Computed values

r²SCAN predicts that VSiC2 in P3m1, trigonal has an atomic volume of 10.9 Å³/atom.
MACE-MPA-0 (machine-learned potential) predicts that Ga5AlAs6 in C222, orthorhombic (-1% (001) biaxial strain) has an atomic volume of 23.4 Å³/atom.
GGA-PBEsol predicts that CdZnSe2 in P3m1, trigonal has an atomic volume of 25.2 Å³/atom.
PET-OMat-S (machine-learned potential) predicts that Si3C in R3m, rhombohedral (under 5 GPa pressure) has an atomic volume of 14.2 Å³/atom.